Relaxed structures from a DFT study of the ligand transfer F* + HCOOH → HCOO* + HF, which hands HCOO to a top La atom (originally bonded to 9 F) on LaF3(0001)

They can include metastable forms and reference structures, such as a clean host or a free molecule. Learned potentials proposed many of the starting structures, and made any amorphous part.

A slab (CF80HLa27O2), relaxed in r2SCAN+rVV10 with the first 24 atoms held:
111
Lattice="12.3864 0 0 6.1932 10.727 0 0 0 25" pbc="T T F"
F 9.851 0.834 6.003
F 6.738 0.966 6.004
F 1.99 1.778 6.003
F 3.66 4.408 6.004
F 12.938 4.535 6
F 8.18 5.353 6.004
F 9.845 7.982 6
F 6.738 8.114 6.003
F 14.376 8.937 6
F 10.323 3.577 6.57
F 16.513 7.152 6.57
F 10.322 10.725 6.57
F 0 0 7.025
F 6.193 3.575 7.031
F 12.386 7.151 7.018
La 8.314 2.275 7.205
La 4.007 2.389 7.205
La 12.455 2.486 7.204
La 14.505 5.848 7.205
La 10.198 5.968 7.205
La 6.259 6.062 7.205
La 8.312 9.424 7.204
La 16.392 9.543 7.204
La 12.455 9.638 7.205
F 8.26 -0.001 8.017
F 14.449 3.576 8.012
F 8.258 7.152 8.014
F 2.276 0.903 8.414
F 5.833 1.153 8.415
F 10.469 1.515 8.411
F 8.471 4.48 8.406
F 12.03 4.728 8.403
F 4.272 5.094 8.426
F 14.664 8.056 8.408
F 5.834 8.307 8.404
F 10.464 8.674 8.411
F 8.109 2.144 9.607
F 12.669 2.372 9.613
F 3.983 2.635 9.609
F 14.287 5.725 9.607
F 6.481 5.961 9.603
F 10.204 6.213 9.6
F 8.098 9.306 9.606
F 12.665 9.516 9.605
F 16.398 9.78 9.619
F 10.317 3.575 10.348
F 4.13 0.008 10.378
F 4.126 7.138 10.366
La 6.182 1.156 10.848
La 10.281 1.228 10.839
La 12.367 4.724 10.825
La 8.302 4.792 10.823
La 6.18 8.301 10.823
La 10.286 8.377 10.84
La 14.494 8.36 10.828
F 12.381 0.005 10.941
La 2.113 1.218 10.851
F 6.198 3.586 10.877
La 4.088 4.779 10.864
F 12.387 7.152 10.928
F 14.436 3.587 11.301
F 8.255 7.16 11.262
F 14.454 10.721 11.273
F 10.411 5.68 12.046
F 4.245 2.158 12.069
F 12.077 2.456 12.073
F 8.437 2.628 12.068
F 5.892 6.006 12.063
F 14.654 6.185 12.059
F 16.609 9.213 12.087
F 12.095 9.584 12.062
F 8.456 9.766 12.066
F 6.566 1.172 13.243
F 8.099 5.115 13.236
F 6.55 8.326 13.245
F 10.144 0.879 13.253
F 1.872 1.488 13.259
F 3.961 4.518 13.342
F 12.666 4.842 13.258
F 10.177 8.046 13.266
F 14.26 8.568 13.269
F 4.124 0.017 13.693
F 10.303 3.559 13.684
F 4.143 7.12 13.756
La 14.515 6.018 14.435
La 6.179 6.073 14.442
La 8.361 2.374 14.479
La 12.304 2.473 14.477
La 10.278 5.831 14.454
La 16.473 9.416 14.484
La 8.373 9.565 14.471
La 12.301 9.633 14.468
La 4.074 2.284 14.557
F 6.215 3.613 14.629
F 18.56 10.724 14.671
F 12.366 7.154 14.753
F 14.392 3.645 15.025
F 8.276 7.157 15.069
F 14.466 10.698 15.058
F 5.739 0.941 15.65
F 2.465 0.846 15.675
F 10.375 1.76 15.677
F 8.699 4.429 15.653
F 11.811 4.507 15.685
F 14.917 7.997 15.691
F 5.71 8.128 15.667
F 10.369 8.972 15.685
O 4.205 5.427 15.974
O 4.221 3.364 16.839
C 4.212 4.593 16.952
H 4.209 5.032 17.964

A slab (CF81H2La27O2), relaxed in r2SCAN+rVV10 with the first 24 atoms held:
113
Lattice="12.3864 0 0 6.1932 10.727 0 0 0 25" pbc="T T F"
F 9.851 0.834 6.003
F 6.738 0.966 6.004
F 1.99 1.778 6.003
F 3.66 4.408 6.004
F 12.938 4.535 6
F 8.18 5.353 6.004
F 9.845 7.982 6
F 6.738 8.114 6.003
F 14.376 8.937 6
F 10.323 3.577 6.57
F 16.513 7.152 6.57
F 10.322 10.725 6.57
F 0 0 7.025
F 6.193 3.575 7.031
F 12.386 7.151 7.018
La 8.314 2.275 7.205
La 4.007 2.389 7.205
La 12.455 2.486 7.204
La 14.505 5.848 7.205
La 10.198 5.968 7.205
La 6.259 6.062 7.205
La 8.312 9.424 7.204
La 16.392 9.543 7.204
La 12.455 9.638 7.205
F 8.258 -0.001 8.017
F 2.065 3.577 8.016
F 8.257 7.151 8.016
F 2.28 0.902 8.415
F 5.834 1.147 8.423
F 10.464 1.522 8.411
F 8.478 4.479 8.415
F 12.026 4.724 8.41
F 4.268 5.103 8.418
F 14.668 8.056 8.404
F 5.836 8.302 8.409
F 10.462 8.67 8.407
F 8.097 2.147 9.605
F 12.668 2.363 9.606
F 4 2.643 9.607
F 14.278 5.737 9.604
F 6.48 5.943 9.604
F 10.208 6.215 9.606
F 8.099 9.298 9.609
F 12.665 9.497 9.604
F 16.395 9.788 9.603
F 4.131 0.006 10.355
F 10.315 3.572 10.373
F 4.131 7.147 10.36
La 2.115 1.214 10.85
La 10.285 1.216 10.834
La 12.368 4.726 10.839
La 4.091 4.792 10.847
La 8.297 4.785 10.84
La 6.182 8.298 10.835
La 10.286 8.378 10.831
La 14.496 8.352 10.824
F 0.005 -0.001 10.946
La 6.178 1.159 10.86
F 6.191 3.581 10.929
F 12.383 7.155 10.966
F 14.443 3.582 11.29
F 8.259 7.156 11.287
F 14.443 10.72 11.284
F 4.209 2.112 12.067
F 12.106 2.455 12.057
F 8.427 2.578 12.057
F 10.384 5.684 12.057
F 5.915 6.025 12.056
F 14.659 6.158 12.051
F 16.589 9.266 12.053
F 12.088 9.628 12.052
F 8.49 9.751 12.066
F 14.229 8.548 13.244
F 10.209 0.903 13.255
F 6.478 1.239 13.321
F 1.862 1.427 13.278
F 4.03 4.481 13.282
F 12.66 4.851 13.262
F 8.052 4.994 13.266
F 10.255 8.061 13.275
F 6.511 8.396 13.25
F 10.312 3.566 13.647
F 16.52 7.173 13.64
F 4.136 0.025 13.725
La 12.296 9.571 14.438
La 4.074 2.302 14.543
La 8.372 2.414 14.459
La 12.289 2.462 14.458
La 10.292 5.828 14.464
La 14.572 6.009 14.453
La 6.103 6.051 14.461
La 16.486 9.426 14.46
La 8.377 9.566 14.468
F 6.195 3.568 14.791
F 12.384 7.135 14.813
F 18.572 10.725 14.758
F 14.41 3.599 14.959
F 8.266 7.147 15.001
F 14.441 10.715 14.987
F 2.527 0.813 15.709
F 10.35 1.772 15.672
F 8.766 4.422 15.679
F 11.808 4.471 15.684
F 4.165 5.465 15.663
F 14.944 8.032 15.663
F 5.665 8.095 15.665
F 10.367 8.952 15.7
F 5.679 0.812 15.798
O 4 2.859 17.049
H 5.106 0.822 17.241
O 4.727 1.037 18.145
C 4.112 2.183 18.06
H 3.691 2.504 19.019

A slab (CF81H2La27O2), relaxed in r2SCAN+rVV10 with the first 24 atoms held:
113
Lattice="12.3864 0 0 6.1932 10.727 0 0 0 25" pbc="T T F"
F 9.851 0.834 6.003
F 6.738 0.966 6.004
F 1.99 1.778 6.003
F 3.66 4.408 6.004
F 12.938 4.535 6
F 8.18 5.353 6.004
F 9.845 7.982 6
F 6.738 8.114 6.003
F 14.376 8.937 6
F 10.323 3.577 6.57
F 16.513 7.152 6.57
F 10.322 10.725 6.57
F 0 0 7.025
F 6.193 3.575 7.031
F 12.386 7.151 7.018
La 8.314 2.275 7.205
La 4.007 2.389 7.205
La 12.455 2.486 7.204
La 14.505 5.848 7.205
La 10.198 5.968 7.205
La 6.259 6.062 7.205
La 8.312 9.424 7.204
La 16.392 9.543 7.204
La 12.455 9.638 7.205
F 8.258 0 8.008
F 2.065 3.575 8.006
F 8.258 7.151 8.005
F 2.271 0.893 8.421
F 5.832 1.158 8.413
F 10.475 1.516 8.41
F 8.465 4.473 8.416
F 12.025 4.738 8.412
F 4.283 5.096 8.425
F 14.658 8.052 8.406
F 5.834 8.314 8.413
F 10.473 8.667 8.414
F 8.129 2.121 9.607
F 12.673 2.393 9.605
F 3.971 2.626 9.608
F 14.306 5.713 9.599
F 6.489 5.986 9.611
F 10.168 6.205 9.613
F 8.123 9.274 9.615
F 12.673 9.543 9.606
F 16.364 9.777 9.605
F 4.124 0.003 10.392
F 10.318 3.579 10.387
F 4.13 7.144 10.396
La 6.186 1.152 10.84
La 10.277 1.217 10.828
F 6.197 3.58 10.806
La 12.38 4.727 10.835
La 8.297 4.796 10.841
F 12.384 7.156 10.849
La 6.19 8.297 10.835
La 10.277 8.371 10.84
La 14.492 8.365 10.821
F 0.001 0.003 10.852
La 2.109 1.224 10.854
La 4.088 4.777 10.853
F 14.442 3.582 11.275
F 8.255 7.158 11.296
F 14.45 10.722 11.292
F 14.603 6.189 12.044
F 4.27 2.147 12.072
F 12.093 2.412 12.054
F 8.401 2.632 12.07
F 10.461 5.704 12.075
F 5.898 5.949 12.077
F 16.638 9.288 12.061
F 12.087 9.553 12.065
F 8.419 9.796 12.086
F 6.557 1.155 13.241
F 10.149 0.914 13.253
F 1.911 1.571 13.288
F 3.871 4.464 13.305
F 12.743 4.732 13.279
F 8.109 5.122 13.261
F 10.125 8.05 13.274
F 6.555 8.31 13.258
F 14.278 8.599 13.252
F 4.142 7.17 13.639
F 4.123 0.009 13.702
F 10.291 3.571 13.666
La 12.274 2.472 14.446
La 14.571 6.023 14.434
La 8.351 2.375 14.473
La 10.25 5.837 14.479
La 6.123 6.072 14.475
La 16.474 9.434 14.458
La 8.382 9.54 14.486
La 12.316 9.615 14.46
F 0.001 0 14.638
La 4.095 2.266 14.552
F 6.191 3.595 14.601
F 12.37 7.131 14.691
F 14.471 10.703 15.048
F 8.254 7.151 15.12
F 14.39 3.607 15.22
F 5.758 0.914 15.638
F 2.497 0.822 15.702
F 10.373 1.751 15.672
F 8.696 4.4 15.672
F 11.787 4.492 15.693
F 4.168 5.472 15.686
F 14.924 8.015 15.665
F 5.661 8.135 15.672
F 10.392 8.932 15.689
H 2.148 3.703 16.852
O 4.335 2.941 17.043
O 2.419 3.848 17.793
C 3.663 3.452 17.918
H 4.049 3.626 18.928

A slab (CF81H2La27O2), relaxed in r2SCAN+rVV10 with the first 24 atoms held:
113
Lattice="12.3864 0 0 6.1932 10.727 0 0 0 25" pbc="T T F"
F 9.851 0.834 6.003
F 6.738 0.966 6.004
F 1.99 1.778 6.003
F 3.66 4.408 6.004
F 12.938 4.535 6
F 8.18 5.353 6.004
F 9.845 7.982 6
F 6.738 8.114 6.003
F 14.376 8.937 6
F 10.323 3.577 6.57
F 16.513 7.152 6.57
F 10.322 10.725 6.57
F 0 0 7.025
F 6.193 3.575 7.031
F 12.386 7.151 7.018
La 8.314 2.275 7.205
La 4.007 2.389 7.205
La 12.455 2.486 7.204
La 14.505 5.848 7.205
La 10.198 5.968 7.205
La 6.259 6.062 7.205
La 8.312 9.424 7.204
La 16.392 9.543 7.204
La 12.455 9.638 7.205
F 8.257 0 8.011
F 2.063 3.575 8.011
F 8.258 7.15 8.01
F 2.273 0.899 8.412
F 5.832 1.152 8.416
F 10.471 1.519 8.41
F 8.472 4.475 8.419
F 12.028 4.729 8.405
F 4.276 5.098 8.424
F 14.659 8.054 8.409
F 5.834 8.309 8.416
F 10.47 8.675 8.411
F 8.114 2.128 9.604
F 12.669 2.378 9.604
F 3.984 2.636 9.606
F 14.291 5.723 9.604
F 6.488 5.962 9.607
F 10.198 6.216 9.604
F 8.111 9.289 9.607
F 12.67 9.523 9.606
F 16.372 9.786 9.61
F 4.129 0.009 10.382
F 10.317 3.576 10.371
F 4.133 7.146 10.366
La 6.193 1.149 10.84
La 2.103 1.216 10.834
La 10.284 1.221 10.835
La 12.374 4.723 10.824
La 8.296 4.794 10.847
La 10.292 8.377 10.839
La 14.498 8.362 10.832
F 6.199 3.576 10.874
La 4.103 4.794 10.859
F 12.391 7.152 10.925
La 6.191 8.286 10.85
F 6.189 10.722 10.904
F 14.447 3.585 11.292
F 8.268 7.156 11.299
F 14.454 10.723 11.295
F 4.237 2.151 12.06
F 12.112 2.43 12.056
F 8.429 2.608 12.057
F 10.411 5.69 12.053
F 5.916 5.998 12.069
F 14.66 6.185 12.053
F 16.608 9.234 12.071
F 12.114 9.597 12.059
F 8.441 9.757 12.06
F 10.164 0.889 13.25
F 12.69 4.824 13.246
F 6.513 1.222 13.267
F 1.891 1.47 13.254
F 3.981 4.496 13.316
F 8.079 5.032 13.283
F 10.223 8.069 13.264
F 6.52 8.362 13.279
F 14.26 8.572 13.277
F 4.124 0.018 13.648
F 10.337 3.559 13.639
F 4.149 7.132 13.727
La 14.53 6.01 14.438
La 4.084 2.277 14.462
La 8.384 2.405 14.463
La 12.313 2.471 14.462
La 10.295 5.831 14.454
La 6.16 6.059 14.544
La 16.471 9.418 14.473
La 8.377 9.572 14.459
La 12.291 9.638 14.463
F 12.387 0.007 14.704
F 6.184 3.582 14.746
F 12.374 7.164 14.767
F 14.44 3.591 15.027
F 8.303 7.177 14.999
F 14.441 10.72 15.044
F 2.537 0.869 15.671
F 5.634 0.945 15.678
F 10.385 1.765 15.663
F 8.834 4.377 15.662
F 11.863 4.51 15.665
F 14.951 7.985 15.702
F 5.636 8.146 15.709
F 10.368 8.995 15.686
F 4.069 5.385 15.791
O 6.668 5.821 17.053
H 4.351 5.824 17.247
C 6.023 6.023 18.069
O 4.723 6.031 18.157
H 6.509 6.218 19.032

A slab (CF80HLa27O2), relaxed in r2SCAN+rVV10 with the first 24 atoms held:
111
Lattice="12.3864 0 0 6.1932 10.727 0 0 0 25" pbc="T T F"
F 9.851 0.834 6.003
F 6.738 0.966 6.004
F 1.99 1.778 6.003
F 3.66 4.408 6.004
F 12.938 4.535 6
F 8.18 5.353 6.004
F 9.845 7.982 6
F 6.738 8.114 6.003
F 14.376 8.937 6
F 10.323 3.577 6.57
F 16.513 7.152 6.57
F 10.322 10.725 6.57
F 0 0 7.025
F 6.193 3.575 7.031
F 12.386 7.151 7.018
La 8.314 2.275 7.205
La 4.007 2.389 7.205
La 12.455 2.486 7.204
La 14.505 5.848 7.205
La 10.198 5.968 7.205
La 6.259 6.062 7.205
La 8.312 9.424 7.204
La 16.392 9.543 7.204
La 12.455 9.638 7.205
F 2.064 3.575 8.013
F 8.257 7.154 8.016
F 14.451 10.725 8.011
F 2.274 0.898 8.404
F 5.838 1.154 8.427
F 10.467 1.52 8.414
F 8.47 4.475 8.415
F 12.028 4.726 8.411
F 4.273 5.095 8.407
F 14.662 8.054 8.404
F 5.84 8.31 8.412
F 10.466 8.671 8.408
F 8.116 2.129 9.609
F 12.665 2.365 9.606
F 3.979 2.631 9.603
F 14.293 5.727 9.6
F 6.476 5.954 9.607
F 10.195 6.209 9.605
F 8.107 9.309 9.618
F 12.673 9.516 9.607
F 16.381 9.785 9.612
F 4.142 0.004 10.369
F 10.315 3.573 10.381
F 4.131 7.147 10.35
La 2.107 1.203 10.822
La 12.375 4.719 10.84
La 4.085 4.794 10.823
La 8.294 4.778 10.848
La 6.183 8.29 10.838
La 10.285 8.372 10.829
La 14.497 8.35 10.825
La 6.205 1.151 10.864
La 10.275 1.221 10.852
F 6.182 3.574 10.866
F 12.385 7.152 10.917
F 6.191 10.72 10.933
F 14.444 3.569 11.263
F 8.26 7.158 11.275
F 14.449 10.709 11.303
F 14.643 6.18 12.047
F 4.243 2.102 12.062
F 12.087 2.436 12.067
F 8.392 2.6 12.071
F 10.429 5.686 12.062
F 5.892 5.987 12.068
F 16.61 9.233 12.071
F 12.091 9.593 12.06
F 8.486 9.78 12.086
F 1.903 1.512 13.246
F 3.9 4.457 13.236
F 8.092 5.107 13.242
F 10.157 0.877 13.261
F 6.497 1.166 13.343
F 12.718 4.786 13.266
F 10.217 8.066 13.268
F 6.553 8.343 13.254
F 14.253 8.557 13.259
F 10.309 3.564 13.692
F 4.153 7.141 13.682
F 4.15 0.027 13.754
La 4.036 2.315 14.441
La 12.307 9.564 14.436
La 12.302 2.47 14.472
La 10.279 5.837 14.468
La 14.585 5.982 14.456
La 6.152 6.054 14.48
La 16.48 9.416 14.474
La 8.383 9.559 14.484
La 8.372 2.385 14.558
F 6.151 3.576 14.618
F 12.396 7.134 14.745
F 6.207 10.712 14.668
F 14.422 10.642 15.037
F 14.436 3.589 15.075
F 8.275 7.181 15.062
F 8.698 4.501 15.648
F 2.496 0.88 15.667
F 10.423 1.715 15.677
F 11.817 4.497 15.685
F 4.205 5.317 15.652
F 14.965 7.971 15.685
F 5.672 8.104 15.677
F 10.393 8.923 15.69
O 5.579 0.936 15.973
O 7.348 1.995 16.84
C 6.29 1.371 16.952
H 5.903 1.16 17.964
